Compound; Symmetry; Case; Functional; Result; experimental value
Ca23MgSn4O32; Cmmm; -; r2SCANh; "density 3.78 g/cm³; energy above competing phases 26 meV/atom"; -
ZnBeTe2; I-42d; -; DD-RSH-CAM with spin-orbit coupling; computed band gap 2.77 eV; -
ZnGaSnSb3; C222_1; -; r2SCAN+rVV10; "shear modulus 29 GPa; Young's modulus 74 GPa"; -
HfTi2N2; Immm; (011) slab; DFT (r2SCAN); work function 3.67 eV; -
Na2CoP2O7; P-42_1m; -; r2SCAN+U; volume 12.7 Å³/atom; -
TiV3C2As2; P3m1; (10-11) slab; DFT-PBEsol; surface energy 2.09 J/m2; -
paraelectric K2SeO4; -; -; r2SCAN+rVV10; "density 3.20 g/cm³; energy above competing phases -146 meV/atom; cohesive energy 3.87 eV/atom"; density 3.07 g/cm³ (298 K)
Ag16CuIn15Te24Se8; P1; -; r2SCAN+rVV10; formation energy -0.33 eV/atom; -